Computed values

Mg4Rh2PtAu (10-10) in R-3m, 5.1 Å slab
functional: HSE06
computed band-gap energy: 0.00 eV

Ti2MoAlC2 in P63mc, neutral Al vacancy, 48-atom cell
functional: PBEsol
density of electronic states g(E) within roughly 0.4 eV on either side of the Fermi level: 0.423 states/eV per atom

Fe2Co3Pd in P3m1
functional: EAM (force field)
elastic tensor component C44: 46.24 GPa
Poisson's ratio from the Hill-averaged bulk and shear moduli: 0.361

ScHf2Si2 in P4/mbm, (100) surface, 7.0 Å film
functional: r2SCAN+SOC
remark: doubtful: it includes the strain energy of another functional's geometry
surface energy σ: 2.15 J/m²

SnPt2Se6 in P-31m, sheet, 1L
functional: optB88-vdW
ΔH_f: -0.28 eV per atom

PtCo2Cu2Al5 in C2/m
functional: r²SCAN
mean atomic volume: 13.5 Å³ per atom

SiSn in Fmmm, (001) surface, 16.4 Å film, hydrogen-capped
functional: PBEsol
density of electronic states g(E) within roughly 0.2 eV on either side of the Fermi level: 0.060 states/eV per atom
γ (relative to bulk and molecular H2): 0.738 J/m²

HfCu2 (11-20) in P6/mmm, 10.6 Å slab
functional: optB88-vdW
work function: 4.59 eV

Ti6Al3C2N in P6_322
functional: rMS-RPBEl
density of electronic states g(E) within roughly 0.4 eV on either side of the Fermi level: 0.400 states/eV per atom
E_mix (ref. Ti2AlN and Ti2AlC, both P63/mmc): -11.99 meV/atom

ordered Hf0.25Ti0.75Zn in P4/mmm, neutral point defect V(Hf), supercell size: 32 atoms
functional: TPSS
remark: doubtful: the moment doesn't fit the electron count, so bands are partly filled on this k-mesh
computed occupied-unoccupied gap: 0.000 eV

MoSeTe, Bi substituting for Te in a sheet, 1 in 12
functional: r2SCAN+D3(BJ)
total spin magnetic moment of the cell: 1 Bohr magnetons
maximum local spin moment: 0.279 Bohr magnetons

Hf2Cu2SnSiAsP in I212121
functional: PBEsol
mean atomic volume: 16.1 Å³ per atom

ordered SnS1.5Te0.5 in Pmc2_1, sheet, 2-layer stack
functional: r²SCAN
density of electronic states g(E) within roughly 0.2 eV on either side of the Fermi level: 0.087 states/eV per atom

Mg3HfNi4 in P4/mmm, neutral point defect H(i), supercell size: 32 atoms
functional: PBEsol
density of electronic states g(E) within roughly 0.4 eV on either side of the Fermi level: 0.577 states/eV per atom

PbOsO3 in I41/amd, neutral Pb vacancy, 40-atom cell
functional: HSE06
density of electronic states g(E) within roughly 0.4 eV on either side of the Fermi level: 0.435 states/eV per atom

Co7Pd in P-6m2, neutral point defect H(i), supercell size: 24 atoms
functional: PBEsol
maximum host-atom displacement: 0.061 Å

SrCrF4 in I4/mcm, neutral point defect Cr(Sr), supercell size: 24 atoms
functional: r²SCAN
total spin magnetic moment of the cell: 20 Bohr magnetons
maximum local spin moment: 3.430 Bohr magnetons

HfTaSe2Te2 in P2/m, point defect Lu(Hf), 1 in every 4 substituted
functional: r2SCAN+D3(BJ)
lattice parameter a: 6.518 Å
length of lattice vector b: 3.725 Å
c-axis lattice parameter: 6.583 Å
average distance from the dopant site to its 6 nearest neighbors: 2.804 Å
change in average atomic volume: 1.483 %

MgScZr in I4mm
functional: PET-OMat-S (machine-learned potential)
G_VRH: 28.02 GPa
Young's modulus (Voigt–Reuss–Hill average): 71.57 GPa
elastic tensor component C11: 98.56 GPa
elastic tensor component C12: 21.57 GPa
elastic tensor component C13: 45.65 GPa
elastic tensor component C33: 61.87 GPa

A15 Nb3Sn, point defect Ni(Sn), 1 in every 8 substituted
functional: r²SCAN
density of electronic states g(E) within roughly 0.4 eV on either side of the Fermi level: 1.105 states/eV per atom

ScTaO4 (100) in Pmn2_1, 5.9 Å slab
functional: r²SCAN
computed E_g (direct): 4.730 eV

Y2ScAlN4 in C2/m, (010) surface, 6.5 Å film
functional: HSEsol
remark: doubtful: the cells may differ in a second way, such as a distortion that only some of them made, so their differences needn't come from the stated change
electron affinity: 1.68 eV

half-Heusler GdPdBi
functional: PBEsol
maximum local spin moment: 6.983 Bohr magnetons

SrScAgTe3 in Cmcm
functional: PBEsol
computed band-gap energy: 0.27 eV